Simulation summary

tetragonal MgSe$_2$Zn [P4/mmm, No. 123]
functional: PBEsol
average DOS within approximately ±0.4 eV of the Fermi level: 0.122 states/eV per atom

Ti3Nb3Al2C4 [P-3m1]
functional: optB88-vdW
average DOS within approximately ±0.4 eV of the Fermi level: 0.315 states/eV per atom

triclinic AsB$_2$N [P1, No. 1]
functional: rVV10
average DOS within approximately ±0.4 eV of the Fermi level: 0.166 states/eV per atom

TaMoCo3Ni3 [Amm2], neutral Ta-on-Co antisite (site 1 of 2), 32-atom cell
functional: PBEsol
average DOS within approximately ±0.4 eV of the Fermi level: 0.818 states/eV per atom

hexagonal NbSe$_4$Y [P$\bar{6}$m2, No. 187]
functional: PBEsol
remark: doubtful
average DOS within approximately ±0.4 eV of the Fermi level: 0.836 states/eV per atom

face-centered cubic Zr, neutral zirconium self-interstitial (Zr$_{\mathrm{i}}$), 27-atom cell
functional: PBE
average DOS within approximately ±0.4 eV of the Fermi level: 1.284 states/eV per atom

tetragonal CNZr$_2$ [P4/mmm, No. 123]
functional: WC
average DOS within approximately ±0.4 eV of the Fermi level: 0.266 states/eV per atom

NaLiAu2Ge2 [Imm2], neutral Au vacancy, 24-atom cell
functional: PBE
average DOS within approximately ±0.4 eV of the Fermi level: 0.281 states/eV per atom

hexagonal N$_2$TiZr [P$\bar{6}$m2, No. 187], tantalum substitutional on zirconium (TaZr), 25% Ta
functional: rev-vdW-DF2
average DOS within approximately ±0.4 eV of the Fermi level: 0.371 states/eV per atom

cubic LiPd$_2$Sn [Fm$\bar{3}$m, No. 225], cobalt substitutional on palladium (CoPd), 1 in 16
functional: PBEsol
average DOS within approximately ±0.4 eV of the Fermi level: 0.436 states/eV per atom
spin polarization around the Fermi energy: -3.18 %
net spin magnetisation per cell: 0.499 Bohr magnetons
largest local spin magnetic moment μ$_{spin}$: 0.520 Bohr magnetons

Ga3In2Sb5 [R3m]
functional: PBEsol
remark: doubtful
average DOS within approximately ±0.4 eV of the Fermi level: 0.046 states/eV per atom

tetragonal Al$_{23}$Nb$_4$W$_4$Zn [I4/mmm, No. 139]
functional: r2SCAN
average DOS within approximately ±0.4 eV of the Fermi level: 0.312 states/eV per atom

hexagonal HfN$_2$Ta [P$\bar{6}$m2, No. 187]
functional: PBE
average DOS within approximately ±0.4 eV of the Fermi level: 0.327 states/eV per atom

trigonal PtSTe [P3m1, No. 156], phosphorus substitutional on sulfur (PS), 1 in 9
functional: LDA
average DOS within approximately ±0.4 eV of the Fermi level: 0.271 states/eV per atom

L10 AuPd [P4/mmm, No. 123]
functional: PBE
remark: doubtful
average DOS within approximately ±0.4 eV of the Fermi level: 0.731 states/eV per atom

rhombohedral BInP$_2$ [R3m, No. 160]
functional: LDA
average DOS within approximately ±0.4 eV of the Fermi level: 0.113 states/eV per atom

TaNbC2 [P4/mmm]
functional: RPBE
average DOS within approximately ±0.4 eV of the Fermi level: 0.338 states/eV per atom

tetragonal H$_2$MgNi [P4/mmm, No. 123], under +1% of biaxial strain in the (001) plane (on the ordered crystal's own axes)
functional: LAK
average DOS within approximately ±0.4 eV of the Fermi level: 0.176 states/eV per atom

tetragonal LaPb$_3$ [P4/mmm, No. 123], neutral lanthanum vacancy (VLa), under +1% of biaxial strain in the (001) plane, 32-atom cell
functional: PBEsol
average DOS within approximately ±0.4 eV of the Fermi level: 0.571 states/eV per atom

monoclinic Ir$_2$PdPtSi$_4$ [Pm, No. 6], indium substitutional on silicon (InSi) (site 4 of 4), 6.25% In
functional: PBEsol
average DOS within approximately ±0.4 eV of the Fermi level: 0.179 states/eV per atom

tetragonal GeSn [P4/nmm, No. 129], arsenic substitutional on germanium (AsGe), 1 in 16
functional: PBEsol
average DOS within approximately ±0.4 eV of the Fermi level: 0.538 states/eV per atom

C15 Be$_2$Cu, nickel substitutional on copper (NiCu), 1 in 8
functional: PBE
average DOS within approximately ±0.4 eV of the Fermi level: 0.184 states/eV per atom

orthorhombic CN$_5$Zr$_6$ [Cmmm, No. 65]
functional: PBE
average DOS within approximately ±0.4 eV of the Fermi level: 0.285 states/eV per atom

MgAl2 [I4/mmm], neutral Al vacancy, 27-atom cell
functional: RPBE
average DOS within approximately ±0.4 eV of the Fermi level: 0.438 states/eV per atom